Simulation summary

| Formula | Functional | Remark | Result |
|---|---|---|---|
| F-43m BP(110) on I41/amd HfSiO4(101) | r2SCAN+rVV10 with HSE06 band edges | - | valence band discontinuity ΔEv (positive if higher in the film) 3.40 eV; conduction band discontinuity ΔEc (positive if higher in the film) -1.94 eV |
| hexagonal Ru(0001)/cubic CaS(100) | r2SCAN+rVV10 | this method failed a lab check: work of separation | work of separation 1.36 J/m2 |